Simulation summary

According to optB86b-vdW, InBi3S6 [R3m] has a ΔE_f of -0.45 eV/atom.
According to r2SCAN, ZnFeO4 [P2/c] has a net spin moment of 0.00 μB/atom.
According to r2SCANh, BaB2S4 [Cc] has a net spin moment of 0.00 μB/atom.
At the the Bethe-Salpeter equation for an X-ray absorption spectrum (on r2SCAN's bands) level, TlTiSbO6 [P312] shows a BSE absorption cross-section at the first O K-edge peak of 1.56 Mb.
At the r2SCAN level, Zr2CdTl [Cmmm] shows a bulk modulus of 99 GPa.
According to r2SCAN, Ni2Tc(015) [Immm] (spin-restricted) has a surface formation energy of 2.73 J/m².
According to r2SCAN, Gd4SiS3 [R-3m] has a ΔE_f of -1.89 eV/atom.
According to r2SCAN+DMFT at 600 K with a fixed double counting, paramagnetic, from the conductivity under 0.5 eV, FeTbB [P4/nmm] has a plasma energy ħω_p from σ_1(ω) below 0.5 eV in dynamical mean-field theory of 4.17 eV.
According to HSE06, orthorhombic distrontium germanide has a ΔE_f of -0.58 eV/atom.
According to HSE06, InAgSiS4 [I-4] has a theoretical lowest direct bandgap of 3.27 eV.
According to r2SCAN+rVV10, with independent particles, ZnRh5Sc2B2 [P4/mbm] (gap: HSE06) has a layer thickness d (OD = 3, λ = 193 nm) of 49 nm, a real part of the film's complex refractive index at 193 nm of 1.56 and a k_film(193 nm) of 2.19.
According to HSE06, NbNdCa2O6 [Pc] (temperature: 300) has a largest principal value of the lattice thermal conductivity tensor at 300 K (HSE06, phonon BTE) of 1.61 W m-1 K-1, an isotropic average of κ_l at 300 K in the absence of isotopic disorder (HSE06 Boltzmann transport calculation) of 1.52 W m-1 K-1, a relative contribution of four-phonon processes to the scattering of heat-carrying modes at 300 K, from the Boltzmann transport equation with HSE06 of 23.0 %, a thermal-conductivity-weighted median phonon mean free path at 300 K from HSE06 BTE calculations of 12.3 nm, an a-axis lattice thermal conductivity at 300 K (BTE, HSE06) of 1.51 W m-1 K-1 and a lattice thermal conductivity κ_b at 300 K from HSE06 BTE calculations of 1.46 W m-1 K-1.